Calculated properties

HISS predicts that a Si dangling bond (backed by three Si, a centre of the Pb family) near the interface of nitrogen-incorporated SiO2 on Si(001) (d_int = 1.0 Å (in Si, from interface #1)) (remark: one site in one model; one charge is only metastable; the same calculation in HSE06 failed its lab check) has a Fermi energy relative to the Si VBM at which charge states +1 and 0 are equally stable of -0.14 eV.